1. parallel bilayer of CdI2-type ZnBr2 on PtSe2 sliding from AbC AbC to AbC BcA stacking, stacking listed bottom to top, anions in uppercase, layers strained to a common in-plane lattice constant: optB86b-vdW (remark: not checked against measurements; sensitive to the choice of valence shells) interlayer binding energy (in AbC BcA stacking) 18.68 meV/Å², energy barrier for sliding out of AbC BcA stacking 15.07 meV per unit cell, sliding barrier per area (out of AbC BcA stacking) 1.258 meV/Å², sliding barrier starting from the AbC AbC stacking configuration 14.09 meV per unit cell, peak interlayer shear stress (out of AbC BcA stacking) 286 MPa
2. bilayer of GaSe-type GaInSe2 (Se-In-Ga-Se from the bottom) on SnSe2 sliding from AbC AccA to AbC BaaB stacking, stacking listed bottom to top, anions in uppercase, layers strained to a common in-plane lattice constant: rev-vdW-DF2 (remark: not checked against measurements; sensitive to the choice of valence shells) interlayer binding energy (in AbC AccA stacking) 17.04 meV/Å², E_barrier for interlayer sliding out of AbC AccA stacking 22.56 meV per unit cell, sliding barrier normalized by interface area, starting from AbC AccA stacking 1.738 meV/Å², per-cell sliding energy barrier out of AbC BaaB stacking 11.75 meV per unit cell, τ_max out of AbC AccA stacking 344 MPa
3. a bilayer of SnSSe (Se-Sn-S from the bottom) on PtSe2 sliding from AbC AbC to AbC BcA stacking, sites lettered from the bottom, anions in capitals, strained to a common lattice: optB86b-vdW (remark: not checked against measurements; sensitive to the choice of valence shells) interlayer binding energy (in AbC BcA stacking) 23.01 meV/Å², energy barrier for sliding out of AbC BcA stacking 25.59 meV per unit cell, sliding barrier per area (out of AbC BcA stacking) 2.124 meV/Å², sliding barrier starting from the AbC AbC stacking configuration 21.92 meV per unit cell, peak interlayer shear stress (out of AbC BcA stacking) 478 MPa
4. GaS with N = 5 layers in AbbA BccB CaaC AbbA BccB stacking, site order: bottom to top, uppercase = anion: optB86b-vdW (remark: not checked against measurements; this method probably binds layers somewhat too strongly) areal binding energy per interlayer interface 19.28 meV/Å²
5. 4L-MoS2 in the AbA/BaB/AbA/BaB stacking configuration, site order: bottom to top, uppercase = anion: rev-vdW-DF2 (remark: not checked against measurements; this method probably binds layers somewhat too strongly) areal binding energy per interlayer interface 22.77 meV/Å²
6. bilayer of GaSe-type GaInS2 (S-In-Ga-S from the bottom) on SnSe2 sliding from AbC AccA to AbC BaaB stacking, stacking listed bottom to top, anions in uppercase, layers strained to a common in-plane lattice constant: rev-vdW-DF2 (remark: not checked against measurements; sensitive to the choice of valence shells) interlayer binding energy (in AbC AccA stacking) 16.50 meV/Å², E_barrier for interlayer sliding out of AbC AccA stacking 17.26 meV per unit cell, sliding barrier normalized by interface area, starting from AbC AccA stacking 1.392 meV/Å², per-cell sliding energy barrier out of AbC BaaB stacking 12.27 meV per unit cell, τ_max out of AbC AccA stacking 290 MPa
7. parallel bilayer of CdI2-type ZnBr2 on SnSe2 sliding from AbC AbC to AbC BcA stacking, stacking listed bottom to top, anions in uppercase, layers strained to a common in-plane lattice constant: DFT-LDA (remark: not checked against measurements; the LDA lacks long-range dispersion) interlayer binding energy (AbC AbC stacking) 8.92 meV/Å²
8. a bilayer of SnSSe (S-Sn-Se from the bottom) on ZrSe2 sliding from AbC AbC to AbC BcA stacking, sites lettered from the bottom, anions in capitals, strained to a common lattice: optB86b-vdW (remark: not checked against measurements; rough, as the gap is nearly or fully closed; sensitive to the choice of valence shells) interlayer binding energy (AbC AbC stacking) 22.13 meV/Å², sliding barrier starting from the AbC AbC stacking configuration 33.58 meV per unit cell, energy barrier per unit area for interlayer sliding away from AbC AbC stacking 2.747 meV/Å², energy barrier for sliding out of AbC BcA stacking 6.51 meV per unit cell, peak interlayer shear stress out of AbC AbC stacking 525 MPa
9. a bilayer of α-In2Se3-type Ga2Te3 (fourfold side down) sliding from AbBcA BaAcB to AbBcA CbBaC stacking, sites lettered from the bottom, anions in capitals: DFT-LDA (remark: not checked against measurements; rough, as the gap is nearly or fully closed; a layer's own planes slip at some shifts, so it may keep its form only by symmetry; the LDA lacks long-range dispersion) interlayer binding energy (in AbBcA CbBaC stacking) 14.47 meV/Å²
10. ZrSSe over ZrSe2 (S, Zr and Se planes from the bottom up) under AbC AbC-to-AbC BcA sliding, stacking listed bottom to top, anions in uppercase, layers strained to a common in-plane lattice constant: optB86b-vdW (remark: not checked against measurements; sensitive to the choice of valence shells) interlayer binding energy (AbC AbC stacking) 22.43 meV/Å², sliding barrier starting from the AbC AbC stacking configuration 33.65 meV per unit cell, energy barrier per unit area for interlayer sliding away from AbC AbC stacking 2.786 meV/Å², energy barrier for sliding out of AbC BcA stacking 2.46 meV per unit cell, peak interlayer shear stress out of AbC AbC stacking 490 MPa
11. two WSSe layers sliding from AbA BcB to AbA CaC stacking, the top one Se-W-S and the bottom one S-W-Se from below, anion sites in capitals, lowest plane first, at a biaxial strain of -4%: optB86b-vdW (remark: not checked against measurements; sensitive to the choice of valence shells) interlayer binding energy 25.53 meV/Å², sliding energy barrier 11.48 meV per unit cell, activation energy per unit area for layer sliding 1.377 meV/Å², maximum interfacial shear stress between the sliding layers 387 MPa
12. a bilayer of GaSe-type Ga2SeTe (Se-Ga-Ga-Te from the bottom) on GaSe-type Ga2SeTe (Te-Ga-Ga-Se from the bottom) sliding from AbbA BccB to AbbA CaaC stacking, sites lettered from the bottom, anions in capitals: optB86b-vdW (remark: not checked against measurements; sensitive to the choice of valence shells) interlayer binding energy 18.44 meV/Å², sliding energy barrier 18.89 meV per unit cell, activation energy per unit area for layer sliding 1.408 meV/Å², maximum interfacial shear stress between the sliding layers 315 MPa
13. a bilayer of GaSe-type GaInS2 (S-Ga-In-S from the bottom) on PtSe2 sliding from AbC AbbA to AbC BccB stacking, sites lettered from the bottom, anions in capitals, strained to a common lattice: r2SCAN+rVV10 (remark: not checked against measurements) interlayer binding energy (in AbC AbbA stacking) 16.45 meV/Å², per-cell sliding energy barrier out of AbC AbbA stacking 18.07 meV per unit cell, ΔE_slide/A out of AbC AbbA stacking 1.526 meV/Å², activation energy for interlayer sliding from AbC BccB stacking 15.82 meV per unit cell
14. bilayer of SnSSe (Se-Sn-S from the bottom) on SnSSe (S-Sn-Se from the bottom) sliding from AbC AbC to AbC BcA stacking, site order: bottom to top, uppercase = anion: optB86b-vdW (remark: not checked against measurements; sensitive to the choice of valence shells) interlayer binding energy (AbC AbC stacking) 20.82 meV/Å², sliding barrier starting from the AbC AbC stacking configuration 28.87 meV per unit cell, energy barrier per unit area for interlayer sliding away from AbC AbC stacking 2.370 meV/Å², energy barrier for sliding out of AbC BcA stacking 7.45 meV per unit cell, peak interlayer shear stress out of AbC AbC stacking 451 MPa
15. a 5-layer stack of MoSe2 in AbA BcB CaC BcB AbA stacking, sites lettered from the bottom, anions in capitals: optB86b-vdW (remark: not checked against measurements; sensitive to the choice of valence shells) areal binding energy per interlayer interface 24.98 meV/Å²
16. a bilayer of SnSSe (S-Sn-Se from the bottom) on SnS2 sliding from AbC AbC to AbC BcA stacking, sites lettered from the bottom, anions in capitals, strained to a common lattice: optB86b-vdW (remark: not checked against measurements; sensitive to the choice of valence shells) interlayer binding energy (AbC AbC stacking) 20.33 meV/Å², sliding barrier starting from the AbC AbC stacking configuration 29.30 meV per unit cell, energy barrier per unit area for interlayer sliding away from AbC AbC stacking 2.460 meV/Å², energy barrier for sliding out of AbC BcA stacking 9.50 meV per unit cell, peak interlayer shear stress out of AbC AbC stacking 500 MPa
17. a bilayer of GaSe-type Ga2SSe (Se-Ga-Ga-S from the bottom) on HfS2 sliding from AbC AbbA to AbC BccB stacking, sites lettered from the bottom, anions in capitals, strained to a common lattice: rev-vdW-DF2 (remark: not checked against measurements; sensitive to the choice of valence shells) interlayer binding energy (in AbC AbbA stacking) 17.65 meV/Å², per-cell sliding energy barrier out of AbC AbbA stacking 19.51 meV per unit cell, ΔE_slide/A out of AbC AbbA stacking 1.687 meV/Å², activation energy for interlayer sliding from AbC BccB stacking 6.85 meV per unit cell, peak interlayer shear stress (out of AbC AbbA stacking) 358 MPa
18. bilayer of α-In2Se3-type Al2Se3 (fourfold side down) sliding from AbBcA BcCaB to AbBcA CaAbC stacking, site order: bottom to top, uppercase = anion: rev-vdW-DF2 (remark: not checked against measurements; rough, as the gap is nearly or fully closed; sensitive to the choice of valence shells) interlayer binding energy (in AbBcA BcCaB stacking) 17.15 meV/Å², peak interlayer shear stress (out of AbBcA BcCaB stacking) 324 MPa
19. a bilayer of HfSSe (Se-Hf-S from the bottom) on SnS2 sliding from AbC AbC to AbC BcA stacking, sites lettered from the bottom, anions in capitals, strained to a common lattice: r2SCAN+rVV10 (remark: not checked against measurements) interlayer binding energy (AbC AbC stacking) 16.63 meV/Å², sliding barrier starting from the AbC AbC stacking configuration 20.69 meV per unit cell, energy barrier per unit area for interlayer sliding away from AbC AbC stacking 1.773 meV/Å², energy barrier for sliding out of AbC BcA stacking 9.69 meV per unit cell, peak interlayer shear stress out of AbC AbC stacking 386 MPa
20. 4 layers of GaSe stacked AbbA CaaC AbbA BaaB (anion sites in capitals), site order: bottom to top, uppercase = anion: rev-vdW-DF2 (remark: not checked against measurements; sensitive to the choice of valence shells) areal binding energy per interlayer interface 15.58 meV/Å²
21. bilayer of GaSe-type Ga2SeTe (Se-Ga-Ga-Te from the bottom) on SnSe2 sliding from AbC AbbA to AbC BccB stacking, stacking listed bottom to top, anions in uppercase, layers strained to a common in-plane lattice constant: DFT-LDA (remark: not checked against measurements; rough, as the gap is nearly or fully closed; the LDA lacks long-range dispersion) interlayer binding energy (in AbC AbbA stacking) 11.71 meV/Å²
22. α-In2Se3-type In2S3 bilayer with the fourfold sides facing outward, sliding AbBcA BaCcB → AbBcA CbAaC, anion sites in capitals, lowest plane first, at a biaxial strain of +2%: optB86b-vdW (remark: not checked against measurements; this method probably binds layers somewhat too strongly) interlayer binding energy 20.03 meV/Å²
23. 5-layer stack of BN in Ab Bc Ab Ba Cb stacking, site order: bottom to top, uppercase = anion: rev-vdW-DF2 (remark: not checked against measurements; this method probably binds layers somewhat too strongly) areal binding energy per interlayer interface 21.27 meV/Å²
24. 1L-WS2 on polar 1L-CuInP2S6, (2×2)/(1×1) heterostructure, polar layer lattice-matched by strain and polarized away from the WS2 on its Cu-free face: rev-vdW-DF2 (remark: not checked against measurements; this method probably binds layers somewhat too strongly) interlayer binding energy 16.47 meV/Å²
25. single ZrS2 sheet on a polar monolayer Al2Se3 substrate of the α-In2Se3 structure type, cells: 1×1 on 1×1, polar layer: strained to match, dipole toward ZrS2, fourfold side at the interface: r2SCAN+rVV10 (remark: not checked against measurements; rough, as the gap is nearly or fully closed) interlayer binding energy 17.15 meV/Å², interlayer distance between facing atomic planes 3.150 angstrom, electric potential of the vacuum above relative to the vacuum below 1.359 V, electron transfer to ZrS2 from the polar layer 15.45 ×10¹² cm⁻²
26. AbA CaC AbA stacked MoS2/MoS2/WS2 heterostructure with WS2 on top, stacking listed bottom to top, anions in uppercase, layers strained to a common in-plane lattice constant: rev-vdW-DF2 (remark: not checked against measurements; this method probably binds layers somewhat too strongly) areal binding energy per interlayer interface 22.56 meV/Å²
27. monolayer boron phosphide on a polar monolayer of CuInP2Se6, 2×2 on 1×1 cells, the polar layer strained to fit, the polar layer's dipole away from boron phosphide, which lies on its side without the Cu: r2SCAN+rVV10 (remark: not checked against measurements) interlayer binding energy 14.18 meV/Å², interlayer distance between facing atomic planes 3.700 angstrom, electric potential of the vacuum above relative to the vacuum below -0.280 V, electron transfer from the polar layer to boron phosphide -4.17 ×10¹² cm⁻²
28. single WS2 sheet on a polar monolayer Ga2S3 substrate of the α-In2Se3 structure type, WS2 (2×2) rotated 30° on the four-coordinate face of the polar monolayer (√3×√3), the latter strained to match and polarized toward the interface: rev-vdW-DF2 (remark: not checked against measurements; this method probably binds layers somewhat too strongly) interlayer binding energy 15.27 meV/Å²
29. an antiparallel bilayer of GaSe-type AlSe on SnS2 sliding from AbC AccA to AbC BaaB stacking, sites lettered from the bottom, anions in capitals, strained to a common lattice: optB86b-vdW (remark: not checked against measurements; sensitive to the choice of valence shells) interlayer binding energy (in AbC AccA stacking) 19.65 meV/Å², E_barrier for interlayer sliding out of AbC AccA stacking 18.66 meV per unit cell, sliding barrier normalized by interface area, starting from AbC AccA stacking 1.565 meV/Å², per-cell sliding energy barrier out of AbC BaaB stacking 11.78 meV per unit cell, τ_max out of AbC AccA stacking 337 MPa
30. a parallel bilayer of CdCl2 sliding from AbC AbC to AbC BcA stacking, sites lettered from the bottom, anions in capitals: r2SCAN+rVV10 (remark: not checked against measurements) interlayer binding energy (in AbC BcA stacking) 11.78 meV/Å², energy barrier for sliding out of AbC BcA stacking 15.17 meV per unit cell, sliding barrier per area (out of AbC BcA stacking) 1.205 meV/Å², sliding barrier starting from the AbC AbC stacking configuration 12.16 meV per unit cell, peak interlayer shear stress (out of AbC BcA stacking) 269 MPa
31. a bilayer of HfSSe (S-Hf-Se from the bottom) on HfSSe (Se-Hf-S from the bottom) sliding from AcB CaB to AcB AbC stacking, sites lettered from the bottom, anions in capitals: rev-vdW-DF2 (remark: not checked against measurements; sensitive to the choice of valence shells) interlayer binding energy 17.59 meV/Å², sliding energy barrier 11.98 meV per unit cell, activation energy per unit area for layer sliding 1.024 meV/Å², maximum interfacial shear stress between the sliding layers 242 MPa
32. 1L-GaS on polar 1L-CuBiP2S6, commensurate √3×√3/1×1 stack, 30° relative rotation, matching strain applied to the polar layer, its dipole moment directed away from GaS, which faces its copper-free side: r2SCAN+rVV10 (remark: not checked against measurements) interlayer binding energy 15.37 meV/Å², interlayer distance between facing atomic planes 3.190 angstrom, electric potential of the vacuum above relative to the vacuum below -0.285 V, electron transfer to GaS from the polar layer 0.72 ×10¹² cm⁻²